compound, space group, system, functional, result
Ga8TeSe4S3, P3m1, (0001)-plane biaxial strain: -0.8%, GW (G0W0@r²SCAN), calculated smallest direct gap 1.492 eV
Cd2PbSe2Te, P3m1, at the lattice parameters of Cd2HgSe2Te, HSE06, calculated smallest direct gap 1.619 eV; hole mass (harmonic mean over directions) 0.491 m_e; median energy of the optical transitions 4.629 eV
FrLiHgS2, I-4m2, -, r²SCAN0, calculated smallest direct gap 2.932 eV; median energy of the optical transitions 7.831 eV
NiPt3O8, P-3m1, -, B3PW91, calculated smallest direct gap 2.416 eV
ScInSe3, R3m, on the lattice of YInSe3, HSE06+D3(BJ), calculated smallest direct gap 1.518 eV
CaCu2GeS4, I-42m, -, AK13, calculated smallest direct gap 2.116 eV
Y3NbO7, Pnma, -, HSE06, calculated smallest direct gap 4.533 eV
C2H5PO2, P1, at 4 GPa, r²SCAN+D3(BJ), calculated smallest direct gap 5.046 eV